Calculated properties

With DFT-r2SCAN, we obtain for B at the Cu/TaN coincidence phase boundary, (111) plane of Cu against the N-terminated (0001) plane of WC-type TaN (most stable site, one solute atom per 0.66 nm², matched at 4:3 surface cells, rotated by 30°, TaN strained by -0.6% and -0.6%) (remark: an idealized interface, with no sites tried inside the TaN) a shortest B-N distance from the solute of 1.50 angstrom, a Bader partial charge of the B impurity atom of 2.01 e and an atomic volume of the B solute (Voronoi) of 7.9 Å³.